First-principles data

Within DFT-r2SCAN, Si3GeC2 (Cc, No. 9) (biaxially strained by -2.4% in the (001) plane) is found to have a cell parameter a of 5.670 Å, a unit-cell parameter b of 9.843 Å, a unit-cell edge length c of 5.753 Å, a crystal density of 3.939 g/cm³, an average nearest-neighbor distance of 1.950 Å and a distance from silicon to the closest atom in its first coordination shell of 1.876 Å.

Within PBE+D3(BJ), MoSeTe (P-3m1, No. 164) (biaxially strained by -2.4% in the (0001) plane) is found to have a cell parameter a of 3.305 Å, a unit-cell edge length c of 13.37 Å, a crystal density of 7.947 g/cm³, an average nearest-neighbor distance of 2.582 Å, a distance from molybdenum to the closest atom in its first coordination shell of 2.524 Å and a longest Mo bond length in the first coordination shell of 2.699 Å.

Sc3CoSi2Ge (Pnma, No. 62) was studied in DFT-PBE, where its cell parameter a equals 11.66 Å, its unit-cell parameter b equals 4.023 Å and its unit-cell edge length c equals 10.11 Å.

AuFeOTe (Cmme, No. 67) (biaxially strained by -0.75% in the (001) plane) was studied in DFT-PBE, where its cell parameter a equals 5.540 Å, its unit-cell parameter b equals 5.627 Å, its unit-cell edge length c equals 9.810 Å, its crystal density equals 8.610 g/cm³, its average nearest-neighbor distance equals 2.420 Å and its distance from tellurium to the closest atom in its first coordination shell equals 2.884 Å.